Calculated properties

[HSE06] Lu-Pt-Pd-Ga compound Lu2Pt3PdGa2 [P3m1, #156] (remark: doubtful: it includes the strain energy of another functional's geometry): formation enthalpy = -1.19 eV atom⁻¹